Computed values

| compound | system | functional | remark | initial-state contribution to the oxygen 1s chemical shift from oxygen bonded to carbon in AcOH vapour [eV] |
|---|---|---|---|---|
| hydroxylated hexagonal La₂O₃(0001) surface at a coverage of 10.0 OH nm⁻² | O atom (in C2H3O2; bonded to C, and to La of the surface; accepting an H bond from O) of the adsorbed product of the step OH* + AcOH → OAc* + H2O, 0.83 nm⁻² coverage | r²SCAN ΔSCF on r²SCAN+rVV10 geometries | not checked against measurements; one of several forms of this termination; the surface is metastable, as it has a lower form; the product may have lower forms | -0.69 |